Task: estimate the rev-vdW-DF2 result for the NHN adsorbate on Cu(111).
Answer: shortest N-Cu distance (adsorbate N, surface Cu) 1.93 Å, d_N–N of the adsorbed species 1.23 Å and d(N–H) in the adsorbate 1.05 Å